Computed values

[r2SCAN+U] Cd2Cr3O8 (P-1): Vzz(Cd) = -6.55 ×10²¹ V/m², asymmetry parameter η of the Cd EFG tensor = 0.83
[r2SCAN+rVV10] C2H3InO5 (I-42d): Vzz(In) = -5.32 ×10²¹ V/m², asymmetry parameter η of the In EFG tensor = 0.44, In quadrupolar coupling constant CQ (absolute value) = 99.3 MHz, highest ν_NQR(In) = 16.3 MHz, Vzz(C) = 4.45 ×10²¹ V/m², asymmetry parameter η of the C EFG tensor = 0.62
[r2SCAN+rVV10] Cs2MnS2 (Ibam): Vzz(Cs) = -5.07 ×10²¹ V/m², asymmetry parameter η of the Cs EFG tensor = 0.04, Cs quadrupolar coupling constant CQ (absolute value) = 0.421 MHz, highest ν_NQR(Cs) = 0.090 MHz, Vzz(Mn) = -2.21 ×10²¹ V/m², asymmetry parameter η of the Mn EFG tensor = 0.10
[r2SCAN] ErMn2Ge2 (I4/mmm): Vzz(Mn) = -0.22 ×10²¹ V/m², asymmetry parameter η of the Mn EFG tensor = 0.06, Mn quadrupolar coupling constant CQ (absolute value) = 1.79 MHz, highest ν_NQR(Mn) = 0.536 MHz, Vzz(Ge) = 8.65 ×10²¹ V/m², asymmetry parameter η of the Ge EFG tensor = 0.00
[r2SCAN+rVV10] RbGdZnS3 (Cmcm): Vzz(Rb) = 1.63 ×10²¹ V/m², asymmetry parameter η of the Rb EFG tensor = 0.50, Rb quadrupolar coupling constant CQ (absolute value) = 5.27 MHz, highest ν_NQR(Rb) = 2.74 MHz, Vzz(Gd) = 7.84 ×10²¹ V/m², asymmetry parameter η of the Gd EFG tensor = 0.40
[r2SCAN] Pt2AgSi4 (R-3m): Vzz(Ag) = -10.8 ×10²¹ V/m², asymmetry parameter η of the Ag EFG tensor = 0.00
[r2SCAN] AgCuZrSe3 (Cmcm): Vzz(Zr) = 4.15 ×10²¹ V/m², asymmetry parameter η of the Zr EFG tensor = 0.22, Zr quadrupolar coupling constant CQ (absolute value) = 17.7 MHz, highest ν_NQR(Zr) = 5.25 MHz
[r2SCAN] Li4Ca2MgSi2N6 (C2/m): Vzz(Li) = 0.129 ×10²¹ V/m², asymmetry parameter η of the Li EFG tensor = 0.53, Li quadrupolar coupling constant CQ (absolute value) = 0.125 MHz, highest ν_NQR(Li) = 0.065 MHz, Vzz(Ca) = -1.55 ×10²¹ V/m², asymmetry parameter η of the Ca EFG tensor = 0.45
[r2SCAN] BaPbF4 (P4/mmm): Vzz(Ba) = -4.24 ×10²¹ V/m², asymmetry parameter η of the Ba EFG tensor = 0.00, Ba quadrupolar coupling constant CQ (absolute value) = 24.2 MHz, highest ν_NQR(Ba) = 12.1 MHz, Vzz(Pb) = 2.90 ×10²¹ V/m², asymmetry parameter η of the Pb EFG tensor = 0.00
[r2SCAN] MgHf2Nb3N6 (C2/m): Vzz(Mg) = -0.38 ×10²¹ V/m², asymmetry parameter η of the Mg EFG tensor = 0.88, Mg quadrupolar coupling constant CQ (absolute value) = 1.81 MHz, highest ν_NQR(Mg) = 0.487 MHz, Vzz(Hf) = -2.84 ×10²¹ V/m², asymmetry parameter η of the Hf EFG tensor = 0.88
[r2SCAN+rVV10] Na2AgU2Se6 (C2/m): Vzz(Na) = -0.182 ×10²¹ V/m², asymmetry parameter η of the Na EFG tensor = 0.27, Na quadrupolar coupling constant CQ (absolute value) = 0.458 MHz, highest ν_NQR(Na) = 0.232 MHz, Vzz(Ag) = 2.60 ×10²¹ V/m², asymmetry parameter η of the Ag EFG tensor = 0.90
[r2SCAN+rVV10] C10H16CuIN4S2 (C2/c): Vzz(Cu) = 8.00 ×10²¹ V/m², asymmetry parameter η of the Cu EFG tensor = 0.36, Cu quadrupolar coupling constant CQ (absolute value) = 42.6 MHz, highest ν_NQR(Cu) = 21.7 MHz, Vzz(S) = 22.2 ×10²¹ V/m², asymmetry parameter η of the S EFG tensor = 0.53
[r2SCAN+rVV10] FrK5Cl6 (C2/m): Vzz(Fr) = 3.05 ×10²¹ V/m², asymmetry parameter η of the Fr EFG tensor = 0.20
[r2SCAN] ScTi2In (Ama2): Vzz(Sc) = -0.98 ×10²¹ V/m², asymmetry parameter η of the Sc EFG tensor = 0.45, Sc quadrupolar coupling constant CQ (absolute value) = 5.23 MHz, highest ν_NQR(Sc) = 1.10 MHz, Vzz(In) = 0.37 ×10²¹ V/m², asymmetry parameter η of the In EFG tensor = 0.17
[r2SCAN] La2WN4 (Fddd): Vzz(N) = -2.22 ×10²¹ V/m², asymmetry parameter η of the N EFG tensor = 0.51, N quadrupolar coupling constant CQ (absolute value) = 1.10 MHz, highest ν_NQR(N) = 0.965 MHz
[r2SCAN] TaMoCo6 (P-6m2): Vzz(Ta) = -7.13 ×10²¹ V/m², asymmetry parameter η of the Ta EFG tensor = 0.20, Ta quadrupolar coupling constant CQ (absolute value) = 546 MHz, highest ν_NQR(Ta) = 117 MHz, Vzz(Mo) = -3.75 ×10²¹ V/m², asymmetry parameter η of the Mo EFG tensor = 0.64